First-principles data

According to r²SCAN+rVV10, LiHoGe2Te4 (space group Pbam, No. 55) has a density of 6.13 g/cm³ and an energy above competing phases of 25 meV/atom. According to HSEsol, Pb2Lu17Ta5O42 (space group C2) has a calculated band gap with spin-orbit coupling of 2.99 eV, a density of 9.92 g/cm³ and an energy above competing phases of 25 meV/atom. According to DFT (r2SCAN), Ta4Ni7Al4 (space group P-43m, No. 215) has a volume of 14 Å³/atom. According to DFT (r2SCAN), the (11-23) surface of Na2Li2Zn3S5 (space group R3m) has a surface energy of 0.5 J/m2.